First-principles data

With r2SCAN+rVV10, we obtain for the reaction Si-CH3 + HBr → Si-Br + CH4 of one molecule with one Si-CH3 bond in organosilica glass (SiCOH) with Si:CH3 = 3:2 (model composition Si27C18O45H54) (one typical bond, r = 1.85 Å, θ(Si–C–X) = 108°/112°/113°, nearest neighbors of attacked Si: 3 O and 1 C, of leaving C: 3 H and 1 Si) (remark: not checked against measurements; the glass is a bond-switching model) an energy of the molecule beside the bond before it reacts (relative to the free gas and the empty glass) of -0.35 eV.
With r2SCAN on r2SCAN+rVV10 geometries, we obtain for the reaction Si-H + HF → Si-F + H2 of one molecule with one Si-H bond in hydrogenated amorphous silicon carbon nitride (SiCN:H) with 39 at.% H (model composition Si36N22C28H54) (one 1.49 Å bond chosen for a low-energy saddle point, first coordination shell 1 H + 2 N + 1 C around the attacked Si and 1 Si around the leaving H) (remark: not checked against measurements; the glass is a bond-switching model) an energy of the molecule beside the bond before it reacts (relative to the free gas and the empty glass) of -0.29 eV.